DFT results

Q: What does DFT (PBEsol) give for a (010) slab of TiHfN2 (Pmmn) (6.6 Å thick film)?
A: The workfunction is 2.5 eV.

In the lab, HfN (Fm-3m) shows a work function of 3.7 eV.
Q: What does DFT (PBE) give for a (001) slab of δ-hafnium nitride (6.8 Å thick film)?
A: The workfunction is 2.3 eV.

Q: What does r2SCAN meta-GGA give for the (100) surface of NbMo (P2/m) (3.7 Å film)?
A: The workfunction is 3.8 eV.

Task: estimate the DFT (PBE) result for an atomically thin sheet of 1T-chromium ditelluride (P-3m1) (1L).
Answer: workfunction 5.2 eV

Task: estimate the DFT (PBE) result for a (101) slab of CuAl2-type NiTa2 (I4/mcm) (7.7 Å thick film).
Answer: workfunction 4.3 eV

Q: What does DFT (PBE) give for a slab cut parallel to the (11-20) plane of molybdenum mononitride (MoN) (approximately 9 Å thick)?
A: The workfunction is 4.3 eV.

Task: estimate the DFT-LDA result for a (110) slab of AlCoNi (F-43m) (3.9 Å thick film).
Answer: workfunction 4.5 eV

Task: estimate the DFT (PBEsol) result for a (111) slab of Ni3Cu (Pm-3m) (8.1 Å thick film).
Answer: workfunction 5.2 eV